Formula, Space group, Theory, Result
As2In3LiSe2, P-4m2, r2SCAN+rVV10, electron density of states mass 0.087 m_e; effective density of conduction states at 300 K 6.4e+17 per cm³; distance to the next conduction band 1.44 eV; hole mass 0.57 m_e; hole density of states mass 1.4 m_e; effective density of valence states at 300 K 4e+19 per cm³
CoMgPt2, P4/mmm, r²SCAN, volume 14.4 Å³/atom
Y2Pt2Ga3, C2/m, r²SCAN, nearest neighbours (Pt–Ga) 2.59 Å; nearest neighbours (Y–Pt) 2.97 Å
Cm2AsSe, R-3m, r2SCAN+rVV10, "band centre from the Fermi level (filled shells, As 4p) -3.03 eV; electrons per atom (filled shells, Se 4p) 4.4; band centre from the Fermi level (filled shells, Se 4p) -4.62 eV"